First-principles data

1. amorphous SiO2 surface with an OH density of 4.1 nm⁻², reaction O-H* + Co(iPr-amd)2 → O-Co(iPr-amd)* + HiPr-amd (Co(iPr-amd)2 = bis(N,N'-diisopropylacetamidinato)cobalt) at a full inhibitor layer of (dimethylamino)trimethylsilane (bound by SiMe3(NMe2) + H* → SiC3H9* + C2H7N; 2.8 per nm²), less one molecule per cell,, lateral cell area: 1.45 nm²: HSE06-D3(BJ)//r2SCAN+rVV10 (remark: not checked against measurements; one patch of a glass that a learned potential made; the slab has a lower form) energy of the transition state with respect to the separated reactants -0.33 eV, ΔE‡ (from the adsorbed state) 0.52 eV, ETS(inhibited) − ETS(uninhibited), each at its best site 0.65 eV, adsorbed-product state energy with respect to the isolated reactants -1.12 eV, net reaction energy with reactants and products at infinite separation -0.01 eV
2. bare W(110), reaction SiH3(NSi2H6) → SiH2(NSi2H6)* + H* at a full inhibitor layer of butanethiol (bound by BuSH → C4H9S* + ½ H2; 6.1 per nm²), less one molecule per cell,, 1.48 nm² cell: r2SCAN+rVV10 (remark: not checked against measurements; other bonds change too; the reference layer relaxed to a lower form; the top may be a constrained point on the way into the layer) energy of the transition state with respect to the separated reactants -0.04 eV, ETS(inhibited) − ETS(uninhibited), each at its best site 6.88 eV
3. clean copper (100) surface, reaction Hf(NMe2)4 → C8H23HfN4* + H* (by C-H scission; Hf(NMe2)4 = tetrakis(dimethylamido)hafnium) at a full inhibitor layer of butanethiol (bound by BuSH → C4H9S* + ½ H2; 5.9 per nm²), less one molecule per cell,, lateral cell area: 1.01 nm²: optB88-vdW//r2SCAN+rVV10 (remark: not checked against measurements; a higher saddle may lie on the way; the reference layer relaxed to a lower form) energy of the transition state with respect to the separated reactants 1.74 eV, ΔE‡ (from the adsorbed state) 2.68 eV
4. Cu2O(100) with bridging OH at an areal density of 5.6/nm², standing in for copper's native oxide, reaction O-[C6H11]* + HfCl4 → O-HfCl3* + [C6H11]Cl at a full inhibitor layer of 3-hexyne (bound by hexyne + H* → C6H11*; 2.8 per nm²), lateral cell area: 1.43 nm²: rev-vdW-DF2//r2SCAN+rVV10 (remark: not checked against measurements; a higher saddle may lie on the way; an unconfirmed saddle) energy of the transition state with respect to the separated reactants 2.12 eV, ΔE‡ (from the adsorbed state) 2.95 eV
5. hydroxylated (-111) surface of monoclinic HfO2 with terminal and bridging OH coverages of 2.3 and 2.3 nm⁻², respectively, reaction Ru(tmm)(CO)3 → RuC7H6O3* (in which the surface's O-H bond parts; Ru(tmm)(CO)3 = tricarbonyl(trimethylenemethane)ruthenium) at a full inhibitor layer of (dimethylamino)trimethylsilane (bound by SiMe3(NMe2) + H* → SiC3H9* + C2H7N; 3.1 per nm²), lateral cell area: 1.31 nm²: rev-vdW-DF2//r2SCAN+rVV10 (remark: not checked against measurements; a higher saddle may lie on the way) energy of the transition state with respect to the separated reactants 3.33 eV, ΔE‡ (from the adsorbed state) 3.69 eV, ETS(inhibited) − ETS(uninhibited), each at its best site 3.33 eV
6. clean molybdenum (110) surface, reaction MoO2Cl2 → MoO2Cl* + Cl* at a full inhibitor layer of CF3C2H4SH (bound by CF3C2H4SH → C3H4SF3* + ½ H2; 5.9 per nm²), lateral cell area: 1.54 nm²: rev-vdW-DF2//r2SCAN+rVV10 (remark: not checked against measurements; from a constrained structure, not a true saddle; the inhibitors move aside, over an unknown barrier; the top may be a constrained point on the way into the layer) energy of the transition state with respect to the separated reactants 3.19 eV
7. β-Si3N4(0001) with 6.0 OH and 6.0 NH per nm², reaction O-[C4H12NSi]* + MoCl5 → O-MoCl4* + [C4H12NSi]Cl at a full inhibitor layer of bis(dimethylamino)dimethylsilane (bound by SiMe2(NMe2)2 + H* → SiC4H12N* + C2H7N; 2.0 per nm²), less one molecule per cell,, 1.50 nm² cell: HSE06-D3(BJ)//r2SCAN+rVV10 (remark: not checked against measurements; its electronic state is in doubt; the slab has a lower form) energy of the transition state with respect to the separated reactants 3.24 eV
8. clean ruthenium (0001) surface, reaction MeSO3H → CH3O3S* + H* (by C-H scission; MeSO3H = methanesulfonic acid), lateral cell area: 1.01 nm²: optB88-vdW//r2SCAN+rVV10 (remark: r2SCAN+rVV10 missed its lab check on barriers) energy of the transition state with respect to the separated reactants -0.17 eV